Simulation summary

crystal	method	remark	ΔE$_m$, B interstitial [eV]
B diffusion in bulk Mo	RPBE	the same calculation in r2SCAN missed its lab check	1.20